First-principles data

- monoclinic MgHg2Zn3Se6 (space group Cm, no. 8): DFT-PBEsol (remark: doubtful: the gap is so narrow that the bands may be inverted) CBM effective mass 0.05 m_e
- monoclinic Cs2Rb2TeSe (space group P21/m, no. 11): DFT-PBEsol (remark: doubtful: it relaxed to a cell whose proportions differ from the given one's by over 8%) CBM effective mass 0.31 m_e
- tetragonal SrPO3 (space group I4/mmm, no. 139): DFT-PBEsol CBM effective mass 0.33 m_e
- orthorhombic Sc2YAlN4 (space group Cmm2, no. 35): DFT-PBEsol (remark: doubtful: it relaxed to a cell whose proportions differ from the given one's by over 8%) CBM effective mass 0.24 m_e